Computed values

Y₂ScGaN₄ (C2/m), neutral Y_Sc, 32-atom host supercell, chemical potentials taken from the elemental phases
functional: LDA
remark: doubtful: it includes the strain energy of another functional's geometry
formation energy: 0.33 eV

Zr4CoAg (P4/mcc)
functional: MACE-MPA-0 (machine-learned potential)
elastic constant C44: 24.04 GPa
Poisson's ratio (Hill average): 0.389
longitudinal speed of sound in a polycrystal: 4.294 km/s
transverse speed of sound in a polycrystal: 1.828 km/s
elastic Debye temperature: 226.0 K

cesium tribromide(11-20) surface (R-3m), d_slab = 12.8 Å
functional: HSE06
calculated smallest direct gap: 3.237 eV

Mg₄La₂NiAu (Amm2), neutral Laᵢ, 32-atom host supercell, chemical potentials taken from the elemental phases
functional: PBEsol
formation energy: 2.27 eV

Ba₃Ca(11-20) surface (P-6m2), d_slab = 4.2 Å
functional: LDA
remark: doubtful: a label or description may not fit the structure that was computed
density of states within about 0.2 eV of the Fermi level: 1.908 states/eV per atom

strontium orthostannate (P4₂/ncm), Te_Sn, on 1 of 4 sublattice sites
functional: HSE06
substitution energy: 3.53 eV

GaAlBAs₃ (Cm), Sn_As (site 1 of 3), on 1 of 18 sublattice sites
functional: EV93
remark: doubtful
net spin moment of the cell: 0.331 μB
largest spin moment on one atom: 0.072 μB

Nb₃TeI₇ (P3m1), atomically thin sheet, 1 ML
functional: HSE12s
calculated smallest direct gap: 1.341 eV

AuCu₁₄Zn (Amm2)
functional: LDA
density of states within about 0.4 eV of the Fermi level: 0.286 states/eV per atom

PdAu₂Sn₄ (P-1)
functional: PET-OMAD-S (machine-learned potential)
volume: 22.5 Å³/atom

Fe₂Co₂PtNi₃ (Pmm2), neutral V_Fe (next to 6 Co and 6 Ni), simulation box of 32 atoms
functional: optPBE-vdW
density of states within about 0.4 eV of the Fermi level: 0.982 states/eV per atom
spin polarisation near the Fermi level: -52.41 %
net spin moment of the cell: 42.01 μB
largest spin moment on one atom: 2.878 μB

LuSi₂TaO₈ (I-4m2), neutral V_O (site 2 of 2), 36-atom host supercell, chemical potentials taken from the elemental phases
functional: r2SCAN
formation energy: 5.72 eV

cubic Laves phase TiCr₂, Cd_Ti, on 1 of 8 sublattice sites
functional: r2SCAN
density of states within about 0.4 eV of the Fermi level: 0.792 states/eV per atom

Cs2CdSbH (P21/m)
functional: PBEsol
formation energy: -0.33 eV/atom

Au8ZnAl2 (P-1)
functional: HSE06
density of states within about 0.4 eV of the Fermi level: 0.199 states/eV per atom

AgAuCuSn(11-20) surface (P3m1), d_slab = 6.3 Å
functional: PET-OMat-S (machine-learned potential)
surface energy: 0.65 J/m2

AuNi₃In (C2/m)
functional: TM
remark: doubtful: it includes the strain energy of another functional's geometry
formation energy: 0.02 eV/atom

RuCoNi(1 0 0) surface (C2/m), d_slab = 15.7 Å
functional: r2SCAN
density of states within about 0.2 eV of the Fermi level: 1.139 states/eV per atom
spin polarisation near the Fermi level: -6.01 %
largest spin moment on one atom: 2.050 μB

VMo₄(0001) surface (R-3m), d_slab = 13.4 Å
functional: r²SCAN+SOC
density of states within about 0.2 eV of the Fermi level: 0.817 states/eV per atom

Z-phase TaCrN(1 0 0) surface, d_slab = 7.5 Å
functional: TM
density of states within about 0.2 eV of the Fermi level: 0.708 states/eV per atom

K₂Pb₂AsSb(11-20) surface (P3m1), d_slab = 4.4 Å
functional: LDA
remark: doubtful: it includes the strain energy of another functional's geometry
surface energy: 0.36 J/m2

MnRh2Al (Fm-3m), (110) surface, 6.3 Å film
functional: MVS
remark: doubtful
spin polarisation near the Fermi level: 40.34 %

Sc4C2SSe (P-6m2), (11-20) surface, 8.6 Å film
functional: LDA
remark: doubtful: it includes the strain energy of another functional's geometry
surface energy: 1.86 J/m2

Pt₂AgSe₃ (P-3m1), neutral Ag_Pt (6-fold site), simulation box of 36 atoms
functional: r2SCAN
calculated gap between filled and empty levels: 0.000 eV

Ti4BiN2S (P-6m2), (11-20) surface, 4.8 Å film
functional: HSE06
remark: doubtful: it includes the strain energy of another functional's geometry
surface energy: 1.41 J/m2

Nb₄ReMo (P2/m)
functional: PBEsol
density of states within about 0.4 eV of the Fermi level: 0.625 states/eV per atom

Mg₃Ag₂Ga₄Al₂ (P-3m1)
functional: r²SCAN+rVV10
density of states within about 0.4 eV of the Fermi level: 0.263 states/eV per atom

Hf₅Rh₄Zn (P4/mmm)
functional: HISS
density of states within about 0.2 eV of the Fermi level: 0.504 states/eV per atom

1T-zirconium ditelluride, Na_Zr, on 1 of 9 sublattice sites
functional: rVV10
density of states within about 0.4 eV of the Fermi level: 0.401 states/eV per atom

Rh₃GeBi₂(1 0 0) surface (Cmc2₁), d_slab = 5.8 Å
functional: HSE06
density of states within about 0.2 eV of the Fermi level: 0.504 states/eV per atom

Ga₆Te₅Se (Cm), atomically thin sheet, 1 ML
functional: HSEsol
calculated smallest direct gap: 2.098 eV

HfVS₂Se₂ (Pm)
functional: r2SCAN
calculated band gap: 0.00 eV